Calculated properties

r2SCAN on r2SCAN+rVV10 geometries run on a-InGaZnO₄ (6.9 OH/nm²), C atom (bonded to O and 2 C) of intact adsorbed hexafluoroacetylacetone (enol), areal coverage of 0.86 per square nanometer (remark: one small patch, and a learned potential made the glass; the surface is metastable, as it has a lower form; at best metastable, as a reacted form is lower; a bond of the surface opens) finished: Bader charge of C (ground state) = 0.56 e, Bader charge of C (with the core hole, counting its charge) = -0.53 e, adsorbate's gain of Bader electrons with the core hole (which overstates the charge transfer) = 0.23
HSE06 at r2SCAN's lattice run on alpha-quartz silicon dioxide (space group P3₂21, no. 154), C-on-O substitution next to a B-on-Si substitution (C_O–B_Si), charge +1, C1 symmetry, local vibrational mode: the 2nd highest of 4 (remark: its lab check passed, but had no case like this) finished: harmonic wavenumber = 1500 cm-1
HSE06 hybrid DFT run on m-hafnia, Hf self-interstitial (Hfᵢ), μ_tot(q = +4) = 0 μB, μ_tot(q = +3) = 1 μB (remark: an unsure charge correction) finished: mass-weighted displacement ΔQ between the charge states (+4/+3) = 1.93 amu^½ Å, largest displacement of an atom between the charge states (+4/+3) = 0.09 Å
r2SCAN+rVV10 run on clean (0001) surface of ruthenium, surface Ru atom (bonded to H and 9 Ru, and to C of the adsorbate; level with the adsorbate-free surface's top heavy atom; one of 2 alike) beside intact adsorbed MgCp2, areal coverage of 0.99 per square nanometer (remark: partly dissociated, with a bond stretched by over 18%) finished: bond length Ru-H = 1.87 Å, shortest bond length Ru-Ru = 2.58 Å, longest bond length Ru-Ru = 2.76 Å, bond length Ru-C (to the adsorbate) = 2.29 Å
r2SCAN ΔSCF on r2SCAN+rVV10 geometries run on clean amorphous Al₂O₃, Si atom (in SiH3; bonded to 3 H, and to O of the surface) of reacted SiH4 (split into SiH3 (on O) and H (on Al)), areal coverage of 0.90 per square nanometer (remark: not checked against measurements; one small patch, and a learned potential made the glass; other products may be lower) finished: core-level Si 2p3/2 binding-energy shift (relative to Si bonded to 4 H in gaseous SiH4) = 0.26 eV, initial-state part of the Si 2p3/2 shift (relative to Si bonded to 4 H in gaseous SiH4) = 1.26 eV, final-state (screening) part of the Si 2p3/2 shift (relative to Si bonded to 4 H in gaseous SiH4) = -1.00 eV
RPBE-D3//r2SCAN+rVV10 run on Mo(CO)₆ molecule adsorbed on an amorphous Si₂N₂O surface bearing 1.7 NH₂, 3.4 OH and 3.4 NH per square nanometer, non-dissociative adsorption, θ = 0.85 nm⁻² (remark: not checked against measurements; one small patch, and a learned potential made the glass; the surface is metastable, as it has a lower form) finished: adsorption energy (negative if bound) = -0.58 eV
r2SCAN meta-GGA run on (100)-oriented Si slab with a 2×1 reconstruction and every dimer atom singly terminated by Cl, one impact of a neutral 25 eV H atom, incident along the normal, on a line that passes 1.91 Å from Si 1.2 Å below the top and 0.14 Å from Si 2.5 Å below the top, slab at 0 K, at the moment of the greatest force on the projectile (remark: not checked against measurements; the pseudopotentials make the closest collision's repulsion too low; one trajectory, not a mean) finished: potential energy (relative to the slab at rest and the projectile far away) = 23.08 eV
HSE06 hybrid DFT run on 4H-silicon carbide, P-on-C substitution next to a B-on-C substitution (P_C–B_C), most favourable atomic arrangement for each defect charge (remark: not checked against measurements) finished: change in formation energy at a hydrostatic volume change of -1.5% (charge 0) = 365 meV, change in formation energy at a hydrostatic volume change of +1.5% (charge 0) = -357 meV, change in formation energy at -2% biaxial strain in the (001) plane (charge 0) = 904 meV, change in formation energy at +2% biaxial strain in the (001) plane (charge 0) = -858 meV, change in formation energy at -1% strain under uniaxial stress along [100] in the most favourable orientation (charge 0) = 173 meV, change in formation energy at +1% strain under uniaxial stress along [100] in the most favourable orientation (charge 0) = -177 meV
r2SCAN meta-GGA run on Cu (copper) (space group Fm3̄m, no. 225), uniaxial strain εzz, z ⊥ (110), εxx = εyy = εxy = 0 (remark: past the first instability in r2SCAN) finished: lowest phonon frequency (over a small supercell's wavevectors without the translations, negative if imaginary, at 15% tensile strain) = 0.29 THz, lowest phonon frequency (over a small supercell's wavevectors without the translations, negative if imaginary, at 18% tensile strain) = -0.86 THz, lowest phonon frequency (over a small supercell's wavevectors without the translations, negative if imaginary, at 27% tensile strain) = -1.18 THz
transition-state theory on r2SCAN+rVV10 run on bare Mo(110), tetrakis(dimethylamido)hafnium adsorbed on a full inhibitor layer of trimethoxy(propyl)silane (bound by Si(nPr)(OMe)3 → SiC5H13O2* + CH2O* + ½ H2; 2.0 per nm²), less one molecule per cell,, 1.54 nm² cell, gas at 10 Pa (remark: not checked against measurements; with estimated vibrations) finished: log10 of the equilibrium fractional coverage by the intact molecule, ignoring reactions (250 °C) = -9.0